Relaxed structures from a DFT study of interstitial Cu in Ga7AlAs8 (F-43m)

They can include metastable forms and reference structures, such as a clean host or a free molecule. Learned potentials proposed many of the starting structures, and made any amorphous part.

A periodic cell (Al4As32CuGa28, charge -1), relaxed in r2SCAN with forces of up to 0.22 eV/Å left:
65
Lattice="0 11.3396 0 -11.3396 0 0 0 0 11.3396" pbc="T T T"
Ga -8.512 8.63 0.005
As -1.382 1.449 1.388
As -7.037 1.452 1.391
As -4.168 4.246 1.418
As -9.869 4.288 1.375
As -7.035 7.131 1.414
As -1.366 7.12 1.394
As -4.223 9.937 1.391
As -9.924 10.002 1.424
Ga -2.801 0.02 2.796
Ga -8.457 0.05 2.82
Ga -5.623 2.85 2.813
Ga -11.284 2.867 2.793
Ga -8.453 5.704 2.809
Ga -2.781 5.708 2.819
Ga -11.314 8.537 2.816
Ga -5.625 8.527 2.846
As -9.891 1.44 4.228
As -4.214 1.438 4.218
As -7.036 4.273 4.212
As -1.378 4.27 4.215
As -9.894 7.119 4.21
As -4.203 7.109 4.246
As -7.05 9.96 4.235
As -1.379 9.953 4.216
Al -11.309 0.022 5.641
Ga -5.601 0.016 5.648
Ga -8.456 2.849 5.617
Ga -2.801 2.859 5.637
Ga -11.321 5.703 5.617
Al -5.642 5.691 5.644
Ga -8.476 8.523 5.638
Ga -2.807 8.574 5.644
As -7.05 1.431 7.044
As -9.923 4.242 7.006
As -1.398 7.112 7.038
As -7.018 7.151 7.015
As -4.205 9.964 7.044
As -1.379 1.445 7.05
As -4.222 4.268 7.059
As -9.903 9.941 7.057
Ga -2.807 0.021 8.435
Ga -8.505 5.664 8.376
Cu -5.52 8.641 8.369
Ga -8.478 0.024 8.473
Ga -11.314 2.847 8.463
Ga -5.625 2.821 8.475
Ga -2.796 5.685 8.479
Ga -0.005 8.528 8.472
Ga -6.898 7.292 9.731
As -4.176 7.154 9.848
As -4.206 1.421 9.896
As -9.892 1.451 9.88
As -7.037 4.25 9.873
As -1.365 4.272 9.88
As -9.925 7.122 9.879
As -7.018 9.993 9.851
As -1.396 9.963 9.889
Ga -11.321 0.049 11.297
Al -5.641 0.02 11.314
Ga -2.782 2.849 11.291
Ga -8.454 2.853 11.298
Al -11.31 5.697 11.307
Ga -5.537 5.664 11.335
Ga -2.791 8.52 11.313

A periodic cell (Al8As64CuGa56, atomic moments summing to 0.5 μB), relaxed in r2SCAN:
129
Lattice="-11.3396 0 11.3396 0 11.3396 11.3396 -11.3396 11.3396 0" pbc="T T T"
As -1.42 1.412 1.422
As -4.255 4.243 1.418
As -7.088 7.078 1.424
As -9.93 9.905 1.419
Ga -2.835 5.661 2.836
Ga -5.667 8.5 2.838
Ga -8.526 11.311 2.848
Ga -11.336 14.166 2.836
As -4.253 1.407 4.253
As -7.085 4.247 4.258
As -1.417 4.243 4.255
As -9.921 7.08 4.254
As -4.252 7.079 4.253
As -12.749 9.921 4.256
As -7.091 9.909 4.26
As -9.93 12.743 4.255
Ga -11.334 5.676 5.683
Al -5.672 5.669 5.671
Ga -14.172 8.523 5.674
Ga -8.512 8.498 5.678
Ga -2.837 8.5 5.669
Al -11.344 11.338 5.672
Ga -5.684 11.33 5.683
Ga -14.176 14.166 5.675
Ga -8.526 14.165 5.674
Ga -11.341 17.002 5.674
As -7.092 1.411 7.093
As -9.925 4.242 7.092
As -4.258 4.248 7.085
As -12.762 7.088 7.091
As -7.09 7.078 7.091
As -1.423 7.079 7.089
As -15.6 9.919 7.096
As -9.928 9.922 7.084
As -4.26 9.911 7.092
As -12.76 12.748 7.093
As -7.095 12.755 7.094
As -9.933 15.581 7.095
Ga -11.33 2.832 8.524
Ga -14.169 5.667 8.519
Ga -8.508 5.664 8.509
Ga -11.337 8.503 8.505
Ga -5.677 8.498 8.512
Ga -14.176 11.33 8.509
Ga -8.508 11.329 8.507
Ga -2.848 11.31 8.529
Ga -17.007 14.167 8.507
Ga -11.344 14.168 8.513
Ga -5.674 14.164 8.524
Ga -14.176 16.995 8.509
Ga -8.511 16.995 8.512
Ga -11.338 19.83 8.51
As -9.923 1.399 9.927
As -12.75 4.246 9.932
As -7.092 4.241 9.925
As -15.594 7.081 9.928
As -9.922 7.085 9.923
As -4.251 7.081 9.923
As -18.427 9.905 9.925
As -12.756 9.915 9.925
As -7.085 9.92 9.928
As -1.416 9.904 9.932
As -15.593 12.746 9.922
As -4.254 12.744 9.93
As -9.923 12.75 9.923
As -12.753 15.587 9.928
As -7.094 15.581 9.933
As -9.92 18.413 9.923
Ga -8.519 2.831 11.336
Al -11.34 5.674 11.339
Ga -5.683 5.676 11.332
Ga -14.176 8.5 11.341
Ga -8.505 8.502 11.339
Al -17.007 11.32 11.326
Ga -11.34 11.335 11.339
Al -5.673 11.337 11.343
Ga -14.173 14.165 11.328
Ga -8.512 14.169 11.345
Ga -2.835 14.167 11.339
Al -11.335 17.005 11.335
Ga -5.673 17.002 11.342
Ga -14.178 19.836 11.345
Ga -8.508 19.831 11.341
Ga -11.347 22.669 11.349
As -9.932 4.247 12.749
As -4.255 9.921 12.749
As -18.464 12.705 12.731
As -15.606 15.579 12.739
As -12.759 7.081 12.759
As -7.091 7.087 12.762
As -15.596 9.915 12.752
As -9.926 9.916 12.756
As -7.092 12.748 12.76
As -12.757 12.752 12.756
As -9.928 15.587 12.754
As -12.746 18.422 12.751
Ga -17.073 14.127 14.123
Ga -8.52 5.666 14.17
Ga -11.34 8.499 14.176
Ga -5.674 8.522 14.171
Ga -14.166 11.32 14.166
Ga -8.508 11.33 14.177
Ga -11.327 14.164 14.172
Ga -5.674 14.166 14.177
Ga -14.175 17.024 14.172
Ga -8.508 16.995 14.177
Ga -11.342 19.837 14.18
Ga -14.175 22.666 14.176
As -9.927 7.081 15.595
As -12.752 9.914 15.597
As -7.095 9.918 15.6
As -15.591 12.734 15.593
As -9.92 12.746 15.594
Cu -15.584 15.476 15.611
As -18.45 15.583 15.596
As -12.74 15.576 15.606
As -15.596 18.457 15.597
Al -11.323 11.318 17.006
Ga -8.506 14.167 17.009
Al -17.011 17.019 17.008
Ga -19.845 19.832 17.015
Ga -17.013 22.674 17.014
Ga -14.115 14.116 17.081
As -9.923 9.906 18.429
As -15.594 15.582 18.448
As -18.432 18.411 18.435
As -12.723 12.701 18.47
Ga -17.013 19.833 19.848
Ga -19.843 22.662 19.846

A periodic cell (Al8As64CuGa56, charge +1), relaxed in r2SCAN:
129
Lattice="-11.3396 0 11.3396 0 11.3396 11.3396 -11.3396 11.3396 0" pbc="T T T"
Ga -2.837 2.837 0
Ga -5.67 5.668 0.004
Ga -8.502 8.5 -0.001
Ga -11.339 11.339 0.001
As -1.417 1.419 1.414
As -4.253 4.252 1.419
As -7.086 7.086 1.418
As -9.92 9.921 1.415
Ga -2.836 0.009 2.834
Ga -5.673 2.839 2.835
Ga -0.007 2.838 2.834
Ga -8.5 5.666 2.834
Ga -2.838 5.672 2.834
Ga -11.331 8.502 2.834
Ga -5.667 8.5 2.834
Ga -8.501 11.331 2.834
As -12.753 9.926 4.241
As -9.933 12.746 4.242
As -4.254 1.421 4.251
As -7.085 4.255 4.253
As -1.422 4.252 4.252
As -9.918 7.086 4.251
As -4.255 7.084 4.253
As -7.087 9.917 4.252
Ga -5.67 0.01 5.667
Ga -8.501 2.836 5.664
Ga -2.836 2.834 5.672
Ga -11.328 5.667 5.667
Al -5.669 5.669 5.666
Ga -0.009 5.669 5.667
Ga -14.124 8.549 5.723
Ga -8.505 8.504 5.673
Ga -2.837 8.501 5.665
Al -11.343 11.335 5.671
Ga -5.668 11.328 5.667
Ga -8.562 14.112 5.73
As -7.09 1.418 7.087
As -9.921 4.247 7.087
As -4.253 4.255 7.083
As -12.748 7.071 7.096
As -7.084 7.085 7.082
As -1.416 7.089 7.086
As -15.606 9.926 7.095
As -9.924 9.924 7.087
As -4.248 9.921 7.087
As -7.074 12.744 7.099
As -12.755 12.755 7.084
As -9.931 15.604 7.098
Ga -5.667 2.837 8.494
Ga -14.18 5.665 8.514
Ga -8.502 5.671 8.494
Ga -2.836 5.668 8.494
Ga -17.015 8.499 8.514
Ga -11.336 8.507 8.505
Ga -5.671 8.503 8.495
Ga -19.843 11.336 8.505
Ga -14.171 11.339 8.502
Ga -8.508 11.333 8.51
Ga -11.344 14.17 8.507
As -9.927 1.412 9.917
As -7.096 4.243 9.915
As -12.757 4.251 9.924
As -15.594 7.086 9.927
As -9.929 7.073 9.918
As -4.241 7.098 9.915
As -18.428 9.923 9.925
As -12.757 9.921 9.923
As -7.075 9.925 9.921
As -1.412 9.928 9.915
As -15.605 12.746 9.915
As -9.922 12.757 9.924
As -4.253 12.758 9.923
As -12.752 15.604 9.918
As -7.088 15.592 9.925
As -9.922 18.426 9.923
Ga -8.512 2.828 11.334
Al -11.348 5.668 11.341
Ga -5.666 5.669 11.292
Ga -14.175 8.504 11.343
Ga -8.549 8.543 11.295
Ga -2.826 8.514 11.333
Al -17.01 11.33 11.342
Ga -11.336 11.336 11.337
Al -5.668 11.348 11.339
Ga -14.123 14.118 11.288
Ga -8.504 14.175 11.344
Al -11.331 17.01 11.34
As -9.929 4.244 12.747
As -7.104 7.107 12.738
As -4.241 9.932 12.744
As -18.435 12.751 12.746
As -15.561 15.565 12.726
As -12.748 18.437 12.744
As -12.758 7.084 12.755
As -15.594 9.92 12.756
As -9.926 9.925 12.771
As -12.747 12.746 12.77
As -7.083 12.757 12.755
As -9.921 15.595 12.756
Ga -8.552 5.666 14.177
Ga -11.352 8.502 14.175
Ga -5.666 8.556 14.172
Ga -14.177 11.326 14.175
Ga -8.502 11.353 14.175
Ga -17.012 14.128 14.176
Ga -11.327 14.177 14.175
Cu -17.008 16.96 14.21
Ga -14.125 17.012 14.171
As -9.928 7.098 15.603
As -12.757 9.922 15.596
As -7.097 9.929 15.601
As -15.582 12.752 15.602
As -9.924 12.756 15.597
As -18.465 15.558 15.629
As -12.751 15.582 15.601
As -15.569 18.454 15.613
Ga -8.51 8.511 17.02
Al -11.34 11.339 17.008
Ga -14.169 14.17 17.021
Al -17.012 17.009 17.036
As -9.928 9.928 18.43
As -12.751 12.752 18.428
As -15.588 15.59 18.426
As -18.43 18.431 18.425
Ga -14.176 11.344 19.844
Ga -11.343 14.175 19.845
Ga -22.675 19.842 19.844
Ga -17.005 14.18 19.851
Ga -19.838 17.014 19.852

A periodic cell (Al8As64CuGa56, charge -1), relaxed in r2SCAN:
129
Lattice="-11.3396 0 11.3396 0 11.3396 11.3396 -11.3396 11.3396 0" pbc="T T T"
Ga -5.67 5.666 0.004
Ga -8.509 8.505 0.003
As -1.421 1.414 1.417
As -4.248 4.248 1.42
As -7.084 7.091 1.422
As -9.926 9.927 1.422
Ga 0.001 2.834 2.833
Ga -8.505 5.67 2.841
Ga -2.843 5.679 2.845
Ga -8.498 11.334 2.847
Ga -5.668 8.506 2.853
As -4.253 1.42 4.25
As -7.078 4.259 4.255
As -1.42 4.252 4.253
As -9.926 7.094 4.251
As -4.245 7.093 4.268
As -12.757 9.926 4.251
As -7.082 9.932 4.266
As -9.926 12.754 4.255
Ga -2.842 2.841 5.678
Al -5.675 5.68 5.677
Ga -0.01 5.675 5.678
Ga -8.504 8.503 5.672
Al -11.338 11.335 5.673
Ga -8.498 14.161 5.676
As -7.054 7.132 7.046
As -7.091 1.415 7.082
As -9.949 4.233 7.063
As -4.26 4.255 7.095
As -12.762 7.085 7.084
As -1.43 7.094 7.076
As -15.59 9.923 7.086
As -9.929 9.92 7.092
As -4.221 9.958 7.055
As -7.081 12.742 7.08
As -12.755 12.758 7.084
As -9.924 15.587 7.083
Ga -8.528 5.647 8.449
Cu -5.532 8.635 8.372
Ga -17.012 8.505 8.506
Ga -11.358 8.506 8.507
Ga -0.016 8.505 8.505
Ga -14.173 11.346 8.507
Ga -8.505 11.338 8.51
Ga -17.011 14.157 8.508
Ga -11.343 14.177 8.511
Ga -5.669 14.157 8.505
Ga -14.173 17.014 8.512
Ga -8.509 17.007 8.505
Ga -6.882 7.305 9.709
As -9.936 1.414 9.925
As -12.759 4.246 9.926
As -7.095 4.205 9.928
As -15.589 7.086 9.925
As -9.971 7.087 9.926
As -4.214 7.134 9.879
As -18.429 9.926 9.924
As -12.763 9.93 9.927
As -1.432 9.933 9.915
As -7.055 9.964 9.883
As -4.248 12.741 9.917
As -15.589 12.753 9.929
As -9.926 12.761 9.918
As -12.753 15.595 9.92
As -7.086 15.588 9.92
As -9.927 18.43 9.921
Al -11.357 5.666 11.345
Al -17.009 11.34 11.345
Al -5.677 11.335 11.332
Ga -0.012 11.331 11.333
Ga -11.346 11.355 11.339
Ga -19.849 14.149 11.349
Ga -14.167 14.178 11.335
Ga -8.507 14.171 11.342
Ga -2.843 14.163 11.329
Al -11.341 17.011 11.339
Ga -14.173 19.839 11.337
Ga -14.175 8.508 11.351
Ga -8.533 8.566 11.367
Ga -16.959 16.992 11.356
As -9.922 4.253 12.757
As -12.757 7.086 12.766
As -7.097 7.083 12.803
As -15.595 9.926 12.765
As -4.264 9.914 12.755
As -9.95 9.951 12.783
As -18.425 12.749 12.768
As -12.759 12.765 12.754
As -7.08 12.757 12.754
As -15.572 15.575 12.779
As -9.921 15.598 12.755
As -12.752 18.429 12.756
Ga -11.348 8.514 14.179
Ga -14.17 11.346 14.177
Ga -2.844 11.33 14.168
Ga -8.504 11.357 14.177
Ga -17.008 14.175 14.177
Ga -11.336 14.18 14.172
Ga -5.679 14.177 14.174
Ga -19.849 17.001 14.202
Ga -14.165 17.016 14.175
Ga -17.014 19.841 14.193
Ga -11.344 19.839 14.174
As -9.936 7.087 15.595
As -12.743 9.931 15.584
As -7.094 9.929 15.595
As -15.589 12.774 15.579
As -9.919 12.764 15.593
As -18.426 15.582 15.602
As -12.758 15.597 15.588
As -15.591 18.422 15.598
Ga -8.514 8.507 17.01
Ga -14.175 8.552 17.007
Ga -16.965 11.342 17.007
Al -11.336 11.348 17.004
Ga -5.672 11.342 17.006
Ga -14.169 14.176 17.006
Ga -8.501 14.179 16.999
Al -17.01 17.005 17.011
Ga -11.345 17.014 16.997
Ga -14.173 19.842 17.004
As -9.931 9.923 18.427
As -12.74 12.771 18.419
As -15.596 15.587 18.427
As -18.429 18.426 18.424
Ga -14.173 11.346 19.797
Ga -8.513 11.341 19.843
Ga -11.346 14.174 19.84
Ga -14.174 17 19.843

A periodic cell (Al4As32CuGa28, charge -1), relaxed in r2SCAN with forces of up to 0.31 eV/Å left:
65
Lattice="0 11.3396 0 -11.3396 0 0 0 0 11.3396" pbc="T T T"
Cu -10.739 0.566 0.445
Ga -1.069 10.261 0.929
As -7.059 1.46 1.382
As -1.377 1.539 1.45
As -9.87 4.271 1.377
As -4.228 4.274 1.386
As -7.048 7.097 1.393
As -1.418 7.076 1.373
As -9.786 9.945 1.447
As -4.25 9.92 1.374
Ga -8.422 0.039 2.847
Ga -2.806 0.022 2.814
Ga -5.643 2.857 2.807
Ga -8.474 5.688 2.807
Ga -2.801 5.67 2.813
Ga -11.318 8.524 2.807
Ga -5.641 8.523 2.813
Ga -11.283 2.906 2.851
As -4.241 1.436 4.233
As -7.058 4.274 4.219
As -9.897 7.091 4.23
As -4.223 7.098 4.229
As -9.886 1.437 4.252
As -1.381 4.286 4.259
As -7.038 9.944 4.255
As -1.389 9.942 4.265
Ga -2.812 2.841 5.64
Al -5.647 5.684 5.641
Ga -8.493 8.521 5.637
Al -11.312 0.019 5.67
Ga -5.643 0.02 5.659
Ga -8.464 2.858 5.656
Ga -11.301 5.684 5.66
Ga -2.805 8.515 5.657
As -4.229 4.261 7.05
As -7.073 7.103 7.045
As -4.238 9.941 7.049
As -7.048 1.435 7.066
As -1.39 1.441 7.07
As -9.887 4.276 7.065
As -1.377 7.091 7.054
As -9.888 9.946 7.072
Ga -8.474 0.043 8.484
Ga -2.823 0.006 8.466
Ga -5.629 2.846 8.489
Ga -11.295 2.855 8.483
Ga -8.48 5.696 8.488
Ga -2.805 5.668 8.454
Ga -11.316 8.51 8.471
Ga -5.663 8.52 8.454
As -9.866 1.466 9.85
As -4.296 7.03 9.841
As -1.455 9.876 9.814
As -4.217 1.428 9.916
As -7.044 4.282 9.888
As -1.377 4.277 9.886
As -9.893 7.11 9.918
As -7.051 9.952 9.883
Ga -2.893 8.439 11.216
Al -5.656 0.019 11.323
Ga -8.471 2.855 11.253
Ga -2.786 2.87 11.312
Al -11.311 5.678 11.323
Ga -5.661 5.667 11.322
Ga -8.445 8.533 11.314

A periodic cell (Al4As32CuGa28, charge +1), relaxed in HSE06:
65
Lattice="0 11.3396 0 -11.3396 0 0 0 0 11.3396" pbc="T T T"
Al -5.671 -0.001 0.007
Al 0.001 5.666 0.007
Ga -11.335 11.335 0
As -7.092 1.42 1.408
As -1.407 1.415 1.42
As -9.917 4.246 1.407
As -4.213 4.225 1.385
As -7.099 7.114 1.398
As -1.408 7.101 1.403
As -9.915 9.923 1.421
As -4.235 9.93 1.402
Ga -8.494 0.003 2.832
Ga -2.837 0.006 2.828
Ga -11.333 2.842 2.831
Ga -5.665 2.8 2.832
Ga -8.531 5.666 2.836
Ga -2.791 5.677 2.829
Ga -11.329 8.498 2.828
Ga -5.657 8.546 2.829
Cu -5.667 5.603 2.87
As -9.939 1.398 4.242
As -1.406 9.93 4.229
As -4.244 1.415 4.261
As -7.128 4.21 4.29
As -1.414 4.245 4.255
As -9.92 7.09 4.259
As -4.234 7.107 4.275
As -7.091 9.922 4.255
Ga -8.567 2.764 5.726
Ga -2.828 2.833 5.673
Al -5.677 5.661 5.689
Ga 0.001 5.668 5.662
Ga -8.505 8.509 5.672
Ga -2.78 8.553 5.703
Ga -5.668 11.336 5.662
Al -0.006 11.33 5.677
As -7.071 1.408 7.098
As -1.413 1.418 7.087
As -9.925 4.263 7.094
As -4.244 4.251 7.081
As -7.088 7.092 7.08
As -1.408 7.081 7.09
As -9.918 9.924 7.088
As -4.255 9.925 7.087
Ga -2.83 0.003 8.499
Ga -11.336 2.83 8.502
Ga -5.66 2.845 8.503
Ga -8.492 5.675 8.503
Ga -2.84 5.672 8.498
Ga -11.33 8.505 8.503
Ga -5.665 8.496 8.497
Ga -8.505 11.337 8.507
As -9.925 1.413 9.923
As -4.265 1.403 9.915
As -7.088 4.248 9.919
As -1.405 4.267 9.906
As -9.929 7.071 9.919
As -4.243 7.094 9.92
As -7.068 9.927 9.91
As -1.409 9.927 9.913
Ga -8.505 2.833 11.33
Ga -2.78 2.787 11.274
Ga -5.663 5.67 11.309
Ga -8.538 8.544 11.282
Ga -2.824 8.513 11.328

A periodic cell (Al4As32CuGa28, net moment 1 μB), relaxed in HSE06:
65
Lattice="0 11.3396 0 -11.3396 0 0 0 0 11.3396" pbc="T T T"
Ga -2.833 8.501 0
As -7.134 1.362 1.369
As -1.408 1.433 1.405
As -4.262 4.245 1.394
As -9.914 4.259 1.407
As -7.078 7.103 1.41
As -1.412 7.08 1.414
As -9.928 9.915 1.411
As -4.242 9.932 1.406
Ga -2.818 0.009 2.817
Ga -11.318 2.834 2.829
Ga -5.74 2.771 2.755
Ga -8.5 5.684 2.819
Ga -2.839 5.688 2.836
Ga -11.338 8.503 2.833
Ga -5.667 8.532 2.83
Ga -8.535 11.319 2.85
As -4.247 1.421 4.25
As -7.084 4.254 4.242
As -9.916 7.093 4.246
As -7.087 9.934 4.248
As -1.407 9.932 4.241
As -9.925 1.414 4.257
Cu -4.24 4.141 4.271
As -1.396 4.242 4.262
As -4.269 7.116 4.269
Ga -5.674 0.004 5.673
Ga -8.509 2.838 5.664
Ga -2.745 2.758 5.748
Ga -11.325 5.678 5.674
Al -5.7 5.7 5.698
Ga -8.502 8.51 5.666
Ga -2.831 8.532 5.666
Al -11.319 11.316 5.667
As -7.086 1.426 7.084
As -1.36 1.356 7.143
As -9.915 4.259 7.086
As -4.241 4.251 7.08
As -7.105 7.1 7.106
As -1.411 7.103 7.076
As -9.91 9.919 7.085
As -4.25 9.934 7.087
Ga -8.5 0.002 8.5
Ga -11.316 2.841 8.517
Ga -5.665 2.836 8.505
Ga -8.52 5.667 8.521
Ga -2.82 5.684 8.497
Ga -11.331 8.509 8.504
Ga -5.666 8.51 8.503
Ga -2.85 11.316 8.537
As -9.917 1.414 9.921
As -4.257 1.413 9.923
As -7.085 4.257 9.913
As -1.408 4.261 9.913
As -9.931 7.088 9.93
As -4.246 7.092 9.916
As -7.085 9.921 9.911
As -1.41 9.915 9.93
Ga -11.336 0 11.337
Ga -8.512 2.839 11.321
Ga -2.832 2.836 11.316
Al -11.338 5.662 11.337
Ga -5.676 5.678 11.323
Ga -8.505 8.509 11.329
Al -5.668 11.319 11.321

A periodic cell (Al4As32CuGa28, charge -1), relaxed in HSE06 with forces of up to 0.16 eV/Å left:
65
Lattice="0 11.3396 0 -11.3396 0 0 0 0 11.3396" pbc="T T T"
Ga -5.54 5.656 0.007
Ga -8.516 8.629 0.014
As -7.04 1.449 1.389
As -1.378 1.445 1.389
As -4.164 4.241 1.424
As -9.875 4.285 1.374
As -7.039 7.127 1.413
As -1.368 7.118 1.389
As -4.223 9.939 1.393
As -9.929 10.004 1.429
Ga -8.456 0.044 2.819
Ga -2.802 0.024 2.8
Ga -11.291 2.867 2.797
Ga -5.632 2.856 2.808
Ga -8.459 5.701 2.808
Ga -2.785 5.711 2.818
Ga -11.309 8.53 2.811
Ga -5.63 8.529 2.845
As -9.894 1.436 4.225
As -4.214 1.455 4.209
As -7.04 4.276 4.214
As -1.381 4.276 4.218
As -9.89 7.118 4.213
As -4.21 7.107 4.247
As -7.048 9.963 4.239
As -1.369 9.953 4.208
Al -11.308 0.02 5.643
Ga -5.591 0.024 5.639
Ga -8.459 2.847 5.617
Ga -2.801 2.862 5.64
Ga -11.32 5.707 5.622
Al -5.646 5.689 5.65
Ga -8.474 8.524 5.638
Ga -2.801 8.572 5.633
As -7.05 1.425 7.036
As -9.926 4.238 7.001
As -7.027 7.143 7.018
As -1.399 7.119 7.039
As -4.185 9.978 7.025
As -1.369 1.454 7.051
As -4.224 4.268 7.065
As -9.898 9.943 7.059
Ga -2.802 0.029 8.431
Ga -8.511 5.653 8.379
Cu -5.506 8.65 8.357
Ga -8.476 0.027 8.476
Ga -5.631 2.814 8.474
Ga -11.309 2.854 8.47
Ga -2.795 5.689 8.479
Ga 0 8.529 8.474
Ga -6.885 7.299 9.717
As -4.207 1.418 9.898
As -9.892 1.451 9.883
As -7.036 4.251 9.875
As -1.37 4.273 9.884
As -9.917 7.122 9.883
As -4.178 7.14 9.859
As -7.029 9.989 9.86
As -1.4 9.963 9.885
Ga -11.32 0.041 11.295
Al -5.646 0.016 11.314
Ga -2.783 2.845 11.295
Ga -8.457 2.853 11.298
Al -11.309 5.698 11.304
Ga -2.795 8.52 11.311

A periodic cell (Al4As32CuGa28, charge +1), relaxed in DD-RSH-CAM:
65
Lattice="0 11.3396 0 -11.3396 0 0 0 0 11.3396" pbc="T T T"
Al 0.001 5.665 0.004
Al -5.67 11.336 0.004
As -7.088 1.411 1.402
As -1.401 1.411 1.421
As -9.923 4.25 1.405
As -4.208 4.22 1.375
As -7.105 7.117 1.387
As -1.403 7.098 1.398
As -9.921 9.929 1.417
As -4.24 9.934 1.401
Ga -8.499 0.003 2.832
Ga -2.833 0.005 2.829
Ga -11.332 2.838 2.833
Ga -5.664 2.792 2.831
Ga -8.542 5.671 2.837
Ga -2.785 5.675 2.828
Ga -11.33 8.503 2.827
Ga -5.662 8.55 2.832
Cu -5.668 5.61 2.865
As -1.403 9.931 4.237
As -9.942 1.393 4.251
As -4.242 1.412 4.26
As -7.128 4.209 4.298
As -1.409 4.245 4.256
As -9.926 7.096 4.261
As -4.229 7.109 4.285
As -7.092 9.929 4.257
Ga -5.667 -0.001 5.665
Ga -8.568 2.765 5.728
Ga -2.827 2.832 5.672
Ga -11.336 5.667 5.665
Al -5.678 5.663 5.701
Ga -8.504 8.51 5.672
Ga -2.779 8.552 5.711
Al -0.007 11.329 5.678
As -7.077 1.406 7.098
As -1.41 1.414 7.081
As -9.928 4.257 7.097
As -4.247 4.252 7.08
As -7.086 7.092 7.084
As -1.402 7.081 7.091
As -9.921 9.926 7.081
As -4.252 9.93 7.089
Ga -2.828 0.003 8.502
Ga -5.662 2.84 8.501
Ga 0.001 2.827 8.505
Ga -8.497 5.673 8.502
Ga -2.836 5.673 8.495
Ga -11.329 8.507 8.503
Ga -5.662 8.501 8.497
Ga -8.507 11.334 8.506
As -9.918 1.415 9.919
As -4.266 1.401 9.918
As -7.09 4.245 9.914
As -1.404 4.269 9.911
As -9.933 7.07 9.921
As -4.238 7.098 9.913
As -7.068 9.929 9.914
As -1.409 9.925 9.914
Ga -8.506 2.832 11.331
Ga -2.776 2.78 11.276
Ga -5.662 5.671 11.294
Ga -8.544 8.547 11.285
Ga -2.824 8.514 11.328
Ga -11.334 11.338 11.332

A periodic cell (Al4As32CuGa28, net moment 1 μB), relaxed in DD-RSH-CAM with forces of up to 0.13 eV/Å left:
65
Lattice="0 11.3396 0 -11.3396 0 0 0 0 11.3396" pbc="T T T"
As -7.138 1.353 1.361
As -1.409 1.434 1.406
As -4.263 4.245 1.399
As -9.915 4.262 1.405
As -7.077 7.102 1.411
As -1.401 7.086 1.403
As -9.928 9.915 1.409
As -4.243 9.934 1.404
Ga -2.821 0.011 2.82
Ga -11.319 2.838 2.83
Ga -5.746 2.763 2.75
Ga -8.501 5.683 2.821
Ga -2.829 5.696 2.826
Ga -11.335 8.504 2.834
Ga -5.665 8.531 2.83
Ga -8.537 11.316 2.852
As -7.077 4.258 4.243
As -9.916 7.093 4.246
As -7.086 9.932 4.249
As -1.405 9.934 4.242
As -9.929 1.413 4.261
As -4.248 1.425 4.25
Cu -4.241 4.146 4.27
As -1.4 4.242 4.263
As -4.272 7.108 4.271
Ga -5.672 0.003 5.671
Ga -8.508 2.84 5.663
Ga -11.325 5.677 5.671
Al -5.709 5.705 5.707
Ga -8.504 8.511 5.665
Ga -2.832 8.531 5.664
Al -11.318 11.312 5.666
Ga -2.741 2.75 5.754
As -1.352 1.347 7.145
As -7.085 1.427 7.083
As -9.916 4.259 7.084
As -4.242 4.255 7.074
As -7.109 7.104 7.11
As -1.412 7.101 7.075
As -9.911 9.921 7.084
As -4.25 9.932 7.086
Ga -8.5 0.003 8.5
Ga -11.314 2.841 8.518
Ga -5.664 2.838 8.505
Ga -8.523 5.665 8.523
Ga -2.823 5.684 8.498
Ga -11.33 8.509 8.504
Ga -5.665 8.511 8.506
Ga -2.852 11.313 8.539
As -9.917 1.413 9.921
As -4.261 1.412 9.928
As -7.084 4.257 9.915
As -1.406 4.264 9.914
As -9.934 7.086 9.933
As -4.246 7.092 9.917
As -7.083 9.923 9.912
As -1.408 9.915 9.93
Ga -11.336 0.001 11.337
Ga -8.514 2.839 11.318
Ga -2.832 2.84 11.317
Al -11.336 5.659 11.335
Ga -5.673 5.677 11.324
Ga -8.505 8.509 11.329
Ga -2.833 8.502 11.337
Al -5.667 11.315 11.32

A periodic cell (Al4As32CuGa28, charge -1), relaxed in DD-RSH-CAM with forces of up to 0.12 eV/Å left:
65
Lattice="0 11.3396 0 -11.3396 0 0 0 0 11.3396" pbc="T T T"
Ga -5.536 5.64 0.02
Ga -8.527 8.627 0.024
As -7.035 1.447 1.387
As -1.381 1.449 1.383
As -4.161 4.231 1.431
As -9.882 4.29 1.374
As -7.042 7.123 1.397
As -1.366 7.119 1.388
As -4.228 9.941 1.396
As -9.933 10.004 1.434
Ga -8.459 0.047 2.819
Ga -2.798 0.025 2.798
Ga -11.294 2.865 2.798
Ga -5.631 2.852 2.812
Ga -8.461 5.702 2.808
Ga -2.787 5.712 2.818
Ga -11.313 8.534 2.813
Ga -5.634 8.521 2.842
As -9.896 1.436 4.231
As -4.21 1.453 4.209
As -7.037 4.278 4.215
As -1.378 4.281 4.215
As -9.891 7.124 4.211
As -7.05 9.96 4.233
As -1.369 9.957 4.213
As -4.214 7.101 4.253
Al -11.309 0.02 5.642
Ga -5.597 0.033 5.629
Ga -8.456 2.845 5.619
Ga -2.798 2.865 5.636
Ga -11.317 5.708 5.623
Ga -8.473 8.525 5.641
Ga -2.794 8.567 5.63
Al -5.649 5.686 5.653
As -7.048 1.428 7.045
As -1.367 1.453 7.044
As -9.934 4.228 7
As -7.039 7.123 7.019
As -1.398 7.114 7.045
As -4.153 10.014 6.992
As -4.227 4.268 7.06
As -9.905 9.944 7.057
Cu -5.475 8.68 8.325
Ga -2.791 0.036 8.435
Ga -8.524 5.639 8.374
Ga -8.474 0.021 8.476
Ga -11.313 2.85 8.471
Ga -5.633 2.822 8.482
Ga -2.802 5.69 8.482
Ga -11.334 8.523 8.479
Ga -6.862 7.314 9.691
As -4.215 1.411 9.899
As -9.889 1.45 9.88
As -7.044 4.263 9.881
As -1.366 4.278 9.883
As -9.907 7.112 9.89
As -4.184 7.126 9.88
As -7.04 9.985 9.882
As -1.396 9.959 9.888
Ga -11.319 0.042 11.296
Al -5.647 0.011 11.317
Ga -2.786 2.845 11.289
Ga -8.461 2.853 11.303
Al -11.312 5.698 11.305
Ga -2.799 8.523 11.315
